DFT results

low-density amorphous InGaZnO4 (4.75 g/cm³), In atom (bonded to 5 O at 2.00 to 2.31 Å), melt-quench model no. 7, without defects / LAK on r²SCAN geometries (remark: such values missed their lab check, which had only other elements; a learned potential made the glass) / ¹¹⁵In C_Q: 280 MHz